DFT results

Zr3CoSi3 (C2/m, No. 12), neutral point defect V_Zr (10-fold site), 42-atom supercell by BEEF-vdW => density of states within about 0.4 eV of the Fermi level 0.560 states/eV per atom
BaCaPt2Ga2 (C2/m, No. 12) by vdW-DF-C09 => density of states within about 0.4 eV of the Fermi level 0.565 states/eV per atom
MgHf2Ga9 (P4/mmm, No. 123) by r2SCAN => density of states within about 0.4 eV of the Fermi level 0.385 states/eV per atom
CuAu-type NbIr, point defect Sn_Ir, 1 of 16 replaced by r²SCAN+SOC => density of states within about 0.4 eV of the Fermi level 0.717 states/eV per atom
TaSn2PtSe8 (P3m1, No. 156), point defect S_Se (site 5 of 8), 1 of 32 replaced by r2SCAN => density of states within about 0.4 eV of the Fermi level 0.191 states/eV per atom
NiAs-type aluminum phosphide by WC => density of states within about 0.4 eV of the Fermi level 0.186 states/eV per atom
InGa3As3Sb (R3m, No. 160), point defect Si_Ga (site 1 of 3), 1 of 12 replaced by PBEsol => density of states within about 0.4 eV of the Fermi level 0.170 states/eV per atom
Sr4CaB3PN5 (P4/mmm), close pair by LDA => density of states within about 0.4 eV of the Fermi level 0.279 states/eV per atom
AgCu3Al12 (Fmmm), Au substituting for Cu (next to 4 Ag and 8 Al), 1 in 6 by HSE06 => density of states within about 0.4 eV of the Fermi level 0.252 states/eV per atom
V7Mo (R-3m, No. 166), point defect Ti_Mo, 1 of 4 replaced by r2SCAN => density of states within about 0.4 eV of the Fermi level 1.465 states/eV per atom
Ti2VMo5N4 (Pmm2, No. 25), neutral point defect Va_Ti (site 2 of 2), 24-atom supercell by r2SCAN => density of states within about 0.4 eV of the Fermi level 0.573 states/eV per atom
Ru3Pt (P63/mmc, No. 194), point defect Mn_Ru, 5.56% Mn doping by HSE06 => density of states within about 0.4 eV of the Fermi level 0.751 states/eV per atom, spin polarisation near the Fermi level -5.72 %, net spin moment of the cell 0.961 μB, largest spin moment on one atom 4.042 μB
IrSn (Cmcm, No. 63) by PBEsol => density of states within about 0.4 eV of the Fermi level 0.433 states/eV per atom
La3Pt2Zn4 (C2/m, No. 12), neutral point defect O_i, 27-atom supercell by HSE06 => density of states within about 0.4 eV of the Fermi level 0.531 states/eV per atom
La8Ge5Bi (I-4, No. 82), neutral point defect V_La (10-fold site), 28-atom supercell by HSE12+SOC (remark: doubtful: the average over energy may be far from the value at the Fermi level itself, and can even change the other way) => density of states within about 0.4 eV of the Fermi level 0.301 states/eV per atom
Au7CuIn2Sb2 (Fmmm, No. 69), point defect Zn_Au (6-fold site), 1 of 14 replaced by LDA (remark: doubtful) => density of states within about 0.4 eV of the Fermi level 0.392 states/eV per atom